Simulation summary

## SrRu2GeP (space group I4mm)
PET-OMat-S (machine-learned potential) results
lowest optical phonon at the zone centre (negative if imaginary): 111.1 cm⁻¹

## Zn3Cd2MgSe6 (space group P3m1), using the MgCd2Zn3S6 cell parameters
DFT-PBEsol results
lowest optical phonon at the zone centre (negative if imaginary): -26.01 cm⁻¹